Simulation summary

Task: estimate the PET-OMat-S (machine-learned potential) result for Nb₆FeAl₂ (space group No. 189).
Answer: wavenumber of the lowest-lying optical phonon at the Brillouin zone centre (negative if imaginary) 114.2 cm-1

Task: estimate the PET-MAD-S 1.6 (machine-learned potential) result for AgTePSe (space group No. 160).
Answer: wavenumber of the lowest-lying optical phonon at the Brillouin zone centre (negative if imaginary) -117.4 cm-1